Ca3N2 (Ia-3); r2SCAN+rVV10; volume 18.4 Å³/atom
Ti2SnO6 (P42/mnm); DFT (r2SCAN); volume 11.0 Å³/atom
Mg₂NbN₃ (C2/c); DFT (r2SCAN); volume 12.3 Å³/atom
GeNb₂O₆ (C2/c); DFT (r2SCAN); volume 12.7 Å³/atom
Rb6SeI4 (R-3c); DFT (r2SCAN); volume 49.1 Å³/atom
Na₃Mg₂In₃ (R-3m); r2SCAN+rVV10; volume 23.9 Å³/atom
AgHg₂InS₄ (Cm); HSE06+D3; volume 24.4 Å³/atom
Cs₂TeO₄ (cesium tellurate) (Pnma); DFT (r2SCAN); volume 23.9 Å³/atom